Computed values

Crystal  Space group  Case  Functional  Result
orthorhombic zirconium titanium nitride ZrTi2N3  Immm  (001) slab, film thickness 9.2 Å  PET-OMAD-S (machine-learned potential)  specific surface energy 3.2 J m⁻²
orthorhombic Ge2Si2TaTi  F222  -  DFT-PBE  cell volume per atom 15 Å^3/atom
orthorhombic lanthanum nickel silicide LaNiSi2  Cmcm  (001) slab, film thickness 4.1 Å  DFT-PBE  average nearest-neighbor distance 2.497 angstrom; film thickness (nucleus to nucleus) 2.252 angstrom; closest atom–atom distance 2.277 angstrom
monoclinic Ge2SSnTe2  Cm  (010) slab, film thickness 4.2 Å  DFT-PBE  electron affinity 3.8 eV